DFT results

compound & symmetry & case & functional & phonon-limited electrical resistivity at room temperature [micro-ohm cm] & electron λ$_{mfp}$ (300 K, r2SCAN, any SOC correction applied) [nm] \\
\hline
trigonal ScTi$_{2}$N$_{3}$ & P$\bar{3}$m1 & spin-orbit: if heavy & phonons alone in r2SCAN, at 300 K & 27.33 & 4.8 \\
trigonal Sc$_{3}$BeB$_{3}$S & P3m1 & spin-orbit: if heavy & phonons alone in r2SCAN, at 300 K & 34.32 & 5.0 \\